DFT results

WSiC₂ [P3m1, trigonal] was studied in PBEsol, where its ΔE_f equals 0.29 eV/atom.
Within PBE, Au₂Cu [P3̄m1, trigonal] is found to have a density of states within about 0.4 eV of the Fermi energy of 0.299 states/eV per atom.
the (112̄0) MgCdS₂ surface [P3m1, trigonal] (6.2 Å film) was studied in PBE, where its specific surface energy equals 0.44 J m⁻².
The (001) surface of KF [Fm-3m] (13.5 Å film) was studied in PBE, where its average nearest-neighbor distance equals 2.693 Å, its vertical distance between the film's topmost and bottommost nuclei equals 10.85 Å and its minimum distance between any two atoms equals 2.683 Å.
Within PBE+D3(BJ), a neutral S vacancy (next to 1 Sn and 2 Zr) in ZrSn₃S₃Se₅ [Pm, monoclinic] (24-atom cell) is found to have a mean outward NN displacement Δr around the defect of -0.164 Å and a maximum atomic displacement in the host lattice of 1.361 Å.
Within r2SCAN, MgSnPbBr6 [P312] is found to have a theoretical bandgap of 2.24 eV.
Within LDA, a neutral I vacancy in a sheet of MgI₂ (36-atom cell) is found to have a total spin moment per cell of 1 μ_B and a maximum spin magnetic moment on a single atom of 0.061 μ_B.
Cs2LiInCl6 [Fm-3m] was studied in PBEsol, where its D_calc equals 3.732 g/cm^3, its average nearest-neighbor distance equals 2.748 Å, its lattice parameter a equals 10.22 Å and its mean nearest-neighbour (NN) distance of cesium for a coordination number of 12 equals 3.614 Å.